First-principles data

zinc adatom on zinc-precovered ruthenium (0001) (15.7 × 10¹⁴ preadsorbed atoms/cm²), 1.59 nm² surface supercell / rev-vdW-DF2 (remark: this method missed its lab check on clean surfaces) / adsorption energy E_ads (negative = bound): -0.57 eV
AlCpI2 adsorbed on Al-terminated D023-ZrAl3(110) / optB88-vdW//rev-vdW-DF2 (remark: the same calculation in rev-vdW-DF2 missed its lab check; some starts fell apart, so it may be short-lived) / adsorption energy E_ads (negative = bound): -2.47 eV / formation energy referenced to solid Al and gas-phase CH4, HI and H2: 1.21 eV
N2O adsorbed on (110)-oriented Mo precovered with ethylbenzene at 1.7 × 10¹⁴ molecules/cm², 1.75 nm² cell, PhEt: ethylbenzene / rev-vdW-DF2 (remark: this method missed its lab check on clean surfaces; it may split as it lands; the search may have missed a lower arrangement of the layer) / adsorption energy E_ads (negative = bound): -3.00 eV
CH3 adsorbed on Si-terminated CoSi2(111) precovered with 3.6 CO per nm², 1.12 nm² cell / rev-vdW-DF2 (remark: this method missed its lab check on clean surfaces) / adsorption energy E_ads (negative = bound): -2.48 eV / weakening of adsorption relative to the clean surface (positive if weaker): -0.13 eV
Ni(iPr-dad)2 adsorbed on Ni/Si-terminated NiSi(111) precovered with 0.6 iPr-dad per nm², 1.54 nm² cell, iPr-dad: 1,4-diisopropyl-1,4-diazabutadiene / rev-vdW-DF2 (remark: this method missed its lab check on clean surfaces; the layer rearranges into a higher form than its reference, and a lower one may exist) / adsorption energy E_ads (negative = bound): -1.11 eV / weakening of adsorption relative to the clean surface (positive if weaker): 0.74 eV
CH3OH adsorbed on the (111) face of rhodium with an existing adlayer of 1.3 acac/nm², 1.57 nm² cell, acac: acetylacetonate / RPBE//rev-vdW-DF2 (remark: the same calculation in rev-vdW-DF2 missed its lab check on clean surfaces) / adsorption energy E_ads (negative = bound): -0.07 eV
TiCpCl3 adsorbed on Al-terminated Al3Ti(110) precovered with 17.1 H per nm², 1.4 nm² surface supercell / r²SCAN+rVV10//rev-vdW-DF2 (remark: the same calculation in rev-vdW-DF2 missed its lab check on clean surfaces; the layer rearranges into a higher form than its reference, and a lower one may exist; the search may have missed a lower arrangement of the layer) / adsorption energy E_ads (negative = bound): -1.51 eV
HBr adsorbed on GaN(10-10) whose surface Ga and N atoms each bind a single F and a single H, respectively, associative (non-dissociative) adsorption at 1.01 nm⁻² / r²SCAN+rVV10 (remark: not checked against measurements) / adsorption energy (negative if bound): -0.49 eV
HBr on Ge(100)(2×1) with a single SH and a single H on each dimer, the SH groups aligned on one side of the row, associative (non-dissociative) adsorption at 0.78 nm⁻² / r²SCAN+rVV10 (remark: not checked against measurements) / adsorption energy (negative if bound): -0.35 eV
SiF3N(CH3)2(ads) on Mo5Si3(110) with Si termination / r²SCAN+rVV10//rev-vdW-DF2 (remark: the same calculation in rev-vdW-DF2 missed its lab check) / adsorption energy E_ads (negative = bound): -0.52 eV / ΔE_f (references: CH4(g), NH3(g), SiH4(g), HF(g), H2(g)): -3.17 eV
EtCpH/Ir(100), EtCpH: 1-ethylcyclopentadiene / rev-vdW-DF2 (remark: this method missed its lab check) / adsorption energy E_ads (negative = bound): -3.14 eV / formation energy (reference species: CH4(g), H2(g)): 3.96 eV
CO adsorbate on the silicon-terminated (111) face of NiSi2 already covered by 10.4 additional silicon atoms per square nanometer, 1.15 nm² surface supercell / optB88-vdW//rev-vdW-DF2 (remark: the same calculation in rev-vdW-DF2 missed its lab check on clean surfaces) / adsorption energy E_ads (negative = bound): -0.25 eV
N2/Si(111):CH3, with each top-layer Si bonded to a single CH3, associative (non-dissociative) adsorption at 0.87 nm⁻² / r²SCAN+rVV10 (remark: not checked against measurements) / adsorption energy (negative if bound): -0.08 eV
MoCl5 adsorbed on Si-terminated tetragonal MoSi2(112) precovered with 5.6 I per nm², 1.24 nm² cell / optB88-vdW//rev-vdW-DF2 (remark: the same calculation in rev-vdW-DF2 missed its lab check on clean surfaces; the surface itself rearranges; the layer rearranges into a higher form than its reference, and a lower one may exist; the search may have missed a lower arrangement of the layer) / adsorption energy E_ads (negative = bound): -1.25 eV
AsH3 on anatase TiO2(101) with a fluorinated surface of 5.2 terminal F and 5.2 bridging F per nm², associative (non-dissociative) adsorption at 0.86 nm⁻² / RPBE-D3//r²SCAN+rVV10 (remark: not checked against measurements) / adsorption energy (negative if bound): -0.23 eV
ZnEt2 adsorbed on GaAs(100)-(2×2), ending in As-S pairs, associative (non-dissociative) adsorption at 0.78 nm⁻² / rev-vdW-DF2//r²SCAN+rVV10 (remark: not checked against measurements; at best metastable, as a reacted form is lower in r2SCAN+rVV10) / adsorption energy (negative if bound): -0.70 eV